Calculated properties

## monoclinic hafnia in P2_1/c, Cd-on-Hf substitution, charge -1, spin 1/2, about C1 symmetry, nucleus: O with 2 Hf at 1.98 to 2.04 Å and 1 Cd at 2.15 Å, 2.76 Å from the atom with the most spin
r2SCAN on HSE06 geometries results
remark: this charge is never the stable one; in a test radical the isotropic part was over 25% off the all-electron value
isotropic ¹⁷O hyperfine coupling a: -13.9 MHz
axial ¹⁷O hyperfine coupling b (A∥ = a + 2b): -8.43 MHz

## θ-Al2O3 in C2/m, Ga on Al's site next to a vacancy of O, charge -1, spin 1/2, on the Al site with 4 O at a mean 1.77 Å and the O site with 3 Al at a mean 1.79 Å, about C1 symmetry, nucleus: O with 3 Al at 1.75 to 1.89 Å, 1.89 Å from the atom with the most spin
DD-PBE0 on HSE06 geometries results
isotropic ¹⁷O hyperfine coupling a: -54.6 MHz
axial ¹⁷O hyperfine coupling b (A∥ = a + 2b): -6.73 MHz
quadrupole coupling eQVzz/h of ¹⁷O: 2.74 MHz
net spin on the atom (in its Voronoi cell): 0.054 electrons